DFT results

With DFT (r2SCAN), we obtain for Fe₃Ni₁₃ [#229] a volume of 10.8 Å³ per atom.

Calculations on the Co₃Ga₂Ge₂ (010) surface [#71] with r2SCAN+rVV10 yield a work function of 4.76 eV.

Calculations on tetrasulfur dinitride [#102] with r2SCAN+rVV10 yield a magnetic moment of 0.00 μB per atom.

With r2SCAN+rVV10, we obtain for Fe₇Ge₃ [#12] an elongation of the equilibrium shape of 1.03, a flatness of the equilibrium shape of 1.104, a share of the equilibrium shape on its main form of face of 32 %, a mean surface energy of the equilibrium shape of 1.75 J/m², a formation energy of a 5 nm particle of 0.147 eV per atom and a sphericity of the equilibrium shape of 0.93.

Calculations on chromium silicon telluride [#148] (scheme: MBD-FI, parts: layers) with HSE06 without dispersion (on r2SCAN+rVV10's structures) yield an exfoliation energy in HSE06 without a dispersion term of -0.8 meV/Å².

Calculations on Sc2MgO [P63/mmc] with r2SCAN+rVV10 yield a formation energy of -1.60 eV per atom.

Calculations on RbY(SeO₄)₂ [#82] with DFT (r2SCAN) yield a density of 4.71 g/cm³, an energy above competing phases of 111 meV/atom and a cohesive energy of 4.31 eV/atom.

With DFT (r2SCAN), we obtain for FeCo₂B [#62] an energy of the cheapest swap of two unlike atoms of 0.19 eV.

With DFT (r2SCAN), we obtain for a Heᵢ center in Zr₄InN₂ [#63] a binding energy of one added He atom of -2.87 eV, a volume that one added He atom takes up of 6.2 Å³ and a change of the cell's net moment with one He atom added of 0.00 μB.

With r2SCAN+rVV10, we obtain for ZrMnAs [Pnma] a magnetic moment of 0.00 μB per atom.

With the study of adsorption in HSE06 (starting from r2SCAN+rVV10's structures), we obtain for the KBiO₂ (010) surface [#15] an adsorption energy of CO by HSE06 of -0.26 eV.

With DFT (PBEsol), we obtain for the LiPdAl₂ (221) surface [#225] a work function of 3.84 eV.